DD-RSH-CAM gives interstitial H in Ca5SeS4 in C2/m a (+1/−1) CTL above the VBM of 2.51 eV and a (+1/−1) CTL below the CBM of 1.48 eV.
r²SCAN+rVV10 with HSE06 band edges gives a S vacancy (V_{S}) in 4H-tin disulfide (site 2a at 0 0 0.12) (remark: further charges may be stable) a (+2/+1) CTL above the VBM of 1.22 eV, a (+2/+1) CTL below the CBM of 0.93 eV, a (+1/0) CTL above the VBM of 1.34 eV and a (+1/0) CTL below the CBM of 0.81 eV.
DD-RSH-CAM gives O vacancy in RbSn2(PO4)3 in R-3 (site 18f at 0.03 0.83 0.1) (remark: further charges may be stable) a (+2/0) CTL above the VBM of 4.86 eV, a (+2/0) CTL below the CBM of 3.46 eV, a (0/−2) CTL above the VBM of 7.07 eV and a (0/−2) CTL below the CBM of 1.25 eV.
r²SCAN with HSE06 band edges gives an Al dopant on a Si site (Al_{Si}) in monoclinic Cu2HgSiTe2S2 in C2 a (0/−1) CTL above the VBM of 0.02 eV and a (0/−1) CTL below the CBM of 0.99 eV.
HSE06 gives S on F's site in AgAuF4 in I4/mcm a (+1/0) CTL above the VBM of 0.44 eV, a (+1/0) CTL below the CBM of 2.22 eV, a (0/−1) CTL above the VBM of 2.07 eV and a (0/−1) CTL below the CBM of 0.60 eV.
HSE06 gives Co on Zn's site in Ba3ZnNb2O9 in P-3m1 a (+3/+2) CTL above the VBM of 0.44 eV, a (+3/+2) CTL below the CBM of 3.91 eV, a (+2/+1) CTL above the VBM of 0.63 eV, a (+2/+1) CTL below the CBM of 3.72 eV, a (+1/0) CTL above the VBM of 1.52 eV and a (+1/0) CTL below the CBM of 2.83 eV.
HSE06 gives interstitial H next to interstitial O in diamond-cubic Ge in Fd-3m (remark: at or just beyond a band edge in HSE06) a (+1/−1) CTL above the VBM of 0.79 eV and a (+1/−1) CTL below the CBM of -0.04 eV.
HSE06 gives a H vacancy (V_{H}) in orthorhombic Na2CuH3 in Cmce (site 8f at 0 0.16 0.95) (remark: further charges may be stable) a (+1/0) CTL above the VBM of 1.74 eV, a (+1/0) CTL below the CBM of 1.91 eV, a (0/−1) CTL above the VBM of 2.55 eV and a (0/−1) CTL below the CBM of 1.09 eV.
DD-RSH-CAM predicts that an O vacancy (V_{O}) in trigonal Pb2(BO3)Br in P321 (remark: further charges may be stable) has a (+2/0) CTL above the VBM of 3.05 eV and a (+2/0) CTL below the CBM of 2.21 eV.
r²SCAN with HSE06 band edges predicts that a Sr dopant on an Ag site (Sr_{Ag}) in orthorhombic Ag3PSe4 in Pmn21 (site 2a at 0 0.16 0) has a (+1/−1) CTL above the VBM of 1.15 eV and a (+1/−1) CTL below the CBM of 0.26 eV.
r²SCAN+rVV10 with HSE06 band edges gives a Ho dopant on a Ca site (Ho_{Ca}) in trigonal CaZn2Sb2 in P-3m1 (remark: further charges may be stable; 4f levels left out) a (+1/0) CTL above the VBM of 0.50 eV and a (+1/0) CTL below the CBM of 0.01 eV.
HSE06 predicts that the Y-Si pair (Y_{Hf}–Si_{Hf}) in tetragonal hafnium silicate in I41/amd has a (0/−1) CTL above the VBM of 1.13 eV, a (0/−1) CTL below the CBM of 6.11 eV, a (−1/−2) CTL above the VBM of 5.24 eV, a (−1/−2) CTL below the CBM of 2.00 eV, a (−2/−3) CTL above the VBM of 5.85 eV and a (−2/−3) CTL below the CBM of 1.39 eV.